K2ZnF4 (I4/mmm), (001) surface, 13.0 Å film | r2SCAN+D3(BJ) | computed Eg 5.00 eV
AlAu3Ga2 (No. 59), (001) face, 5.2 Å thick | PBEsol | computed Eg 0.00 eV
HfMn3Ta2 (No. 123) | r2SCAN | near-Fermi-level density of states (DOS, window half-width ≈ 0.2 eV) 0.539 states/eV per atom | electron spin polarization in an energy window around EF -47.98 % | highest spin moment of any atom 0.280 μ_B
S2Se2Y3 (No. 12) | MACE-MPA-0 (machine-learned potential) | ΔHf -2.00 eV atom⁻¹
InN2Sc (No. 156), (11-20) face, 5.3 Å thick | HISS | computed minimum direct energy gap 2.310 eV
InZr3 (No. 194), Tl_In defect (site 2 of 2), 1-in-8 replacement | r2SCAN+SOC | substitution energy E_sub 0.47 eV
GaRhTiV (No. 216), (110) face, 8.6 Å thick | r2SCAN | near-Fermi-level density of states (DOS, window half-width ≈ 0.2 eV) 0.375 states/eV per atom | electron spin polarization in an energy window around EF 64.95 % | highest spin moment of any atom 2.428 μ_B
Zr4PtCu (P4/mmm) | HSE06 | near-Fermi-level density of states (DOS, window half-width ≈ 0.4 eV) 0.518 states/eV per atom